Simulation summary

Q: What does HSE06 give for neutral Zn_{Cu} in rhombohedral Sc4Cu2ZnAl in R-3m, rhombohedral (32-atom cell, from the pure elements) (remark: doubtful: it includes the strain energy of another functional's geometry)?
A: The E_form is -0.29 eV.